Relaxed structures from a DFT study of Co substituting for Ru at the Σ9 (221)[1-10] symmetric tilt grain boundary in CsCl-type RuAl

They can include metastable forms and reference structures, such as a clean host or a free molecule. Learned potentials proposed many of the starting structures, and made any amorphous part.

A bicrystal and its third vector (Al72CoRu71, net moment 1.9 μB), relaxed in r2SCAN:
144
Lattice="6.328 6.328 -0.0051 -6.328 6.328 -0.0051 0 -0.0198 24.4283" pbc="T T T"
Al 0 2.814 0.035
Ru -2.108 4.211 0.005
Ru 2.109 4.211 0
Al -4.214 5.723 0.006
Al 0 5.718 0.004
Al 4.214 5.723 0.001
Al -2.109 9.146 -0.002
Al 2.109 9.146 0.003
Ru 0 10.541 -0.003
Ru -4.214 7.877 1.265
Ru 0 7.874 1.259
Ru 4.214 7.877 1.27
Al 0 12.606 1.65
Al -2.107 6.27 1.677
Al 2.107 6.27 1.672
Ru -4.217 4.908 2.194
Ru 0 4.907 2.193
Ru 4.217 4.908 2.188
Al 0 9.95 2.639
Al -2.107 3.624 2.662
Al 2.108 3.624 2.656
Ru -2.111 8.448 2.936
Ru 2.111 8.448 2.941
Ru 0 2.116 2.951
Al -4.215 7.013 3.684
Al 0 7.011 3.675
Al 4.215 7.013 3.689
Ru 0 11.973 4.13
Ru -2.107 5.638 4.172
Ru 2.107 5.638 4.166
Al 0 4.177 4.65
Al -2.107 10.527 4.647
Al 2.107 10.527 4.652
Ru -2.118 2.82 5.104
Ru 2.118 2.82 5.099
Ru 0 9.144 5.082
Al 0 1.439 5.574
Al -2.107 7.776 5.56
Al 2.107 7.776 5.565
Ru -4.216 6.33 6.105
Ru 0 6.308 6.094
Ru 4.216 6.33 6.11
Al 0 11.238 6.558
Al -2.112 4.884 6.669
Al 2.113 4.884 6.664
Ru 0 3.506 7.135
Ru -2.076 9.854 7.155
Ru 2.076 9.854 7.16
Al 0 8.416 7.534
Al -2.107 2.127 7.584
Al 2.108 2.127 7.579
Ru 0 0.632 8.077
Ru -2.097 7.034 8.051
Ru 2.097 7.034 8.056
Al -4.155 5.661 8.545
Al 4.155 5.661 8.54
Al 0 5.675 8.552
Ru -2.101 4.21 9.249
Ru 2.101 4.21 9.244
Co 0 10.503 9.173
Al 0 2.699 9.566
Al -2.188 9.006 9.586
Al 2.188 9.006 9.591
Ru -4.244 7.719 10.037
Ru 4.245 7.719 10.043
Ru 0 7.869 10.037
Al -2.125 6.353 10.533
Al 2.125 6.353 10.539
Al 0 0.028 10.562
Ru -4.374 4.731 10.934
Ru 4.374 4.731 10.928
Ru 0 4.778 10.954
Al -2.135 3.499 12.013
Al 2.136 3.499 12.008
Ru 0 2.122 12.23
Al -4.229 6.894 12.217
Al 0 6.904 12.194
Al 4.23 6.894 12.222
Ru -2.118 8.404 12.216
Ru 2.118 8.404 12.221
Al 0 9.775 12.447
Ru 0 4.732 13.494
Ru -4.187 4.75 13.487
Ru 4.188 4.75 13.481
Al 0 0.013 13.899
Al -2.102 6.36 13.874
Al 2.103 6.36 13.879
Ru -4.217 7.707 14.41
Ru 0 7.71 14.396
Ru 4.217 7.707 14.415
Al 0 2.65 14.877
Al -2.1 9.002 14.857
Al 2.1 9.002 14.862
Ru -2.097 4.17 15.136
Ru 2.097 4.17 15.131
Ru 0 10.515 15.184
Al -4.218 5.606 15.9
Al 0 5.609 15.902
Al 4.218 5.606 15.895
Ru 0 0.651 16.4
Ru -2.108 6.982 16.373
Ru 2.108 6.982 16.378
Al -2.11 2.098 16.868
Al 2.11 2.098 16.863
Al 0 8.427 16.855
Ru 0 3.474 17.311
Ru -2.11 9.8 17.299
Ru 2.11 9.8 17.304
Al -2.109 4.842 17.769
Al 2.11 4.842 17.764
Al 0 11.168 17.781
Ru -4.217 6.29 18.317
Ru 0 6.29 18.32
Ru 4.217 6.29 18.322
Al 0 1.412 18.889
Al -2.109 7.737 18.87
Al 2.109 7.737 18.875
Ru -2.11 2.781 19.344
Ru 2.11 2.781 19.339
Ru 0 9.104 19.339
Al 0 4.155 19.79
Al -2.108 10.482 19.78
Al 2.108 10.482 19.785
Ru -2.111 5.597 20.267
Ru 2.111 5.597 20.262
Ru 0 11.928 20.268
Al -4.218 6.973 20.744
Al 0 6.969 20.745
Al 4.218 6.973 20.749
Ru 0 2.079 21.506
Ru -2.107 8.405 21.489
Ru 2.107 8.405 21.494
Al -2.111 3.586 21.785
Al 2.111 3.585 21.78
Al 0 9.913 21.778
Ru -4.219 4.868 22.245
Ru 0 4.869 22.242
Ru 4.219 4.868 22.24
Al -2.11 6.229 22.763
Al 2.11 6.229 22.758
Al 0 12.557 22.764
Ru -4.22 7.839 23.161
Ru 0 7.834 23.161
Ru 4.221 7.839 23.166

A bicrystal and its third vector (Al24CoRu23, net moment 1.7 μB), relaxed in r2SCAN:
48
Lattice="4.2186 0 0.0002 2.1093 6.328 0.0019 0.0013 0.007 24.4312" pbc="T T T"
Al 4.218 2.826 0.05
Ru 2.109 1.553 1.266
Al 2.109 6.282 1.657
Ru 4.218 4.913 2.183
Al 2.109 3.623 2.655
Ru 4.219 2.125 2.953
Al 2.109 0.692 3.691
Ru 2.109 5.648 4.132
Al 4.218 4.194 4.651
Ru 2.109 2.822 5.109
Al 4.218 1.438 5.58
Ru 4.218 6.313 6.111
Al 2.109 4.916 6.57
Ru 4.218 3.532 7.203
Al 2.109 2.086 7.549
Ru 4.219 0.658 8.082
Al 4.219 5.692 8.554
Co 2.11 4.173 9.168
Al 4.219 2.664 9.604
Ru 2.11 1.47 10.033
Al 2.112 6.309 10.565
Ru 4.224 4.755 10.899
Al 2.112 0.585 12.203
Ru 4.221 2.122 12.209
Al 2.112 3.512 12.361
Ru 4.221 4.801 13.49
Al 4.221 0.074 13.896
Ru 2.112 1.436 14.393
Al 4.221 2.724 14.862
Ru 2.112 4.234 15.176
Al 4.221 5.669 15.896
Ru 4.221 0.718 16.388
Al 2.112 2.159 16.854
Ru 4.221 3.533 17.311
Al 2.112 4.903 17.774
Ru 2.112 0.024 18.324
Al 4.221 1.472 18.882
Ru 2.112 2.839 19.34
Al 4.221 4.215 19.787
Ru 2.112 5.661 20.266
Al 2.112 0.706 20.75
Ru 4.221 2.139 21.502
Al 2.112 3.65 21.777
Ru 4.221 4.932 22.239
Al 2.112 6.291 22.761
Ru 2.112 1.576 23.166
Ru 2.11 4.224 24.423
Al 4.22 5.736 24.428
